Computed values

## gallium(III) nitride (GaN), Fe(Ga)-F(N) pair, charge +2, spin 5/2, about Cs symmetry, nucleus: Fe with 3 N at 1.91 to 1.92 Å and 1 F at 2.10 Å, part of the defect and with the most spin
PBEsol on HSE06 geometries results
remark: transition-metal guests' couplings missed their lab check; the orbital term is left out, and may be large
⁵⁷Fe Fermi contact coupling: -2.54 MHz
⁵⁷Fe dipolar hyperfine parameter A_dip (A∥ = A_iso + 2A_dip): -0.17 MHz